{"compound": "Ir(111)-(2×2) with 0.25 ML of O in fcc sites", "system": "surface Ir atom (bonded to 9 Ir, and to Ru of the adsorbate; 1.2 Å below the adsorbate-free surface's top heavy atom; one of 2 alike) beside the adsorbed product of the step Ru(EtCp)2 → Ru(EtCp)* + EtCp*, adsorption density 0.98 nm⁻²", "method": "RPBE ΔSCF on r2SCAN+rVV10 geometries", "remark": "its lab check passed, but had no case like this; the product may have lower forms", "Ir 4f7/2 core-level binding energy relative to EF (calibrated against one experimental peak) [eV]": 60.33, "Ir 4f7/2 BE shift from the substrate signal [eV]": -0.48}